Simulation summary

* MnTaNbO₆ in P4₂nm: r2SCAN+U lesser of the donor's d share of the valence edge and the acceptor's d share of the conduction edge 52 %